Computed values

Formula	Symmetry	System	Method	Remark	Result
Rb2HgF6	Fm-3m	+0.8% uniaxial strain along [001]	GGA-PBEsol	-	total energy per atom referenced to zero strain -0.074 meV atom⁻¹; uniaxial stress σ (positive in tension) -0.094 GPa
bixbyite indium oxide	-	biaxially strained by +0.75% in the (111) plane	GGA-PBEsol	-	total energy per atom referenced to zero strain 1.008 meV atom⁻¹; average in-plane stress (σ_xx + σ_yy)/2 (tensile > 0) 1.781 GPa
K2NaTa3O9	P-3m1, no. 164	biaxially strained by -1.6% in the (0001) plane	MACE-MPA-0 (machine-learned potential)	-	total energy per atom referenced to zero strain 6.659 meV atom⁻¹; average in-plane stress (σ_xx + σ_yy)/2 (tensile > 0) -5.194 GPa
ZnGaF5	Immm, no. 71	+3% uniaxial deformation along [100]	GGA-PBEsol	doubtful: two programs disagree under PBEsol	total energy per atom referenced to zero strain 7.396 meV atom⁻¹